- SrV₃O₇ (space group Pmmn), substitutional P on the O site (P_O) (2-fold site), 1-in-28 replacement: DFT-PBEsol net spin magnetization integrated over the cell 11 μB, highest spin moment of any atom 0.736 μB
- Mg₂GaPN₄ (space group Pmn2₁), substitutional Cu on the Mg site (Cu_Mg), with 25% copper: optPBE-vdW net spin magnetization integrated over the cell 0.998 μB, highest spin moment of any atom 0.426 μB
- magnesium boron nitride (Mg₃BN₃) (space group P4/mmm), substitutional Mn on the Mg site (Mn_Mg) (5-fold site), 1-in-24 replacement: DFT-PBEsol net spin magnetization integrated over the cell 5 μB, highest spin moment of any atom 3.649 μB
- cryolite-type sodium hexafluoroscandate, substitutional Cd on the Sc site (Cd_Sc), 1-in-4 replacement: BLYP net spin magnetization integrated over the cell 1 μB, highest spin moment of any atom 0.180 μB